Computed values

Compound & Symmetry & System & Theory & Remark & Heat of formation [eV atom⁻¹] & observed \\
\hline
zinc-blende ZnSe & F-43m & - & DFT (LDA) & - & -0.67 & formation enthalpy -163 kJ/mol, or -0.8447 eV/atom (298 K) \\
Cu6Zn & R-3m & - & DFT-PBEsol & - & -0.01 & - \\
Fe$_{2}$Co$_{3}$Ni$_{3}$ & P$\bar{4}$m2 & - & optB88-vdW & doubtful: it includes the strain energy of another functional's geometry & -0.04 & - \\
Co$_{3}$Pd & Pmm2 & - & DFT (LDA) & - & 0.09 & - \\
chalcopyrite AgGaSe$_{2}$ & - & - & rSCAN & doubtful: it includes the strain energy of another functional's geometry & -0.53 & formation enthalpy -239.4 kJ/mol (298 K, EMF) \\
WMoO$_{6}$ & Pm & - & vdW-DF-C09 & - & -2.18 & - \\
AlN & F-43m & - & PBE+D3 & doubtful: it includes the strain energy of another functional's geometry & -1.40 & AlN (P63mc): formation enthalpy -76.5 kcal/mol (298 K) \\
Sn$_{2}$Si$_{4}$C$_{5}$Ge & Cm & - & LAK & doubtful: it includes the strain energy of another functional's geometry & 0.36 & - \\
BiSb$_{3}$SeTe$_{5}$ & Cm & - & PET-OMat-S+D3(BJ) (machine-learned potential) & - & -0.17 & - \\
InGa$_{2}$AlSb$_{2}$As$_{2}$ & Cm & - & DFT-PBE & - & -0.22 & - \\
FeCo$_{3}$Pd$_{2}$ & P3m1 & - & DFT-PBEsol & - & 0.09 & - \\
Si$_{3}$CSn$_{2}$ & Imm2 & - & AM05 & - & 0.46 & - \\
Nb2VSn & Ama2 & - & DFT-r2SCAN & - & -0.15 & - \\
alpha-GeS & - & two-dimensional crystal, 1 layer & rev-vdW-DF2 & - & -0.27 & - \\
TiAsCl & P3m1 & two-dimensional crystal, 1 layer & DFT-PBEsol & doubtful: it includes the strain energy of another functional's geometry & -0.92 & - \\
BaSrHf2O6 & P4/mmm & - & optB88-vdW & - & -3.80 & - \\
ZnTe & - & - & PBE+D3(BJ) & - & -0.38 & formation enthalpy -0.624 eV/atom (zincblende (B3), 298 K) \\
Ga$_{3}$PAs$_{2}$ & Imm2 & - & DFT-PBEsol & - & -0.34 & - \\
molybdomenite (PbSeO$_{3}$) & - & - & MACE-MPA-0 (machine-learned potential) & - & -1.20 & formation enthalpy -537.6 kJ/mol, or -1.114 eV/atom (monoclinic, 298 K) \\
In$_{2}$SeS & P6$_{3}$mc & two-dimensional crystal, 1 layer & PBE+D3(BJ) & - & -0.47 & - \\
In$_{6}$PAs$_{5}$ & Pm & - & PBE+D3(BJ) & doubtful: it includes the strain energy of another functional's geometry & -0.17 & - \\
Cs$_{2}$PdBiAs & Amm2 & - & DFT (LDA) & - & -0.53 & - \\
Sn$_{3}$GeSe$_{8}$ & P$\bar{3}$m1 & - & r2SCAN+rVV10 & doubtful: it includes the strain energy of another functional's geometry & -0.36 & - \\
3R-ZnIn$_{2}$S$_{4}$ & - & two-dimensional crystal, 1 layer & r2SCAN+D4 & - & -0.76 & - \\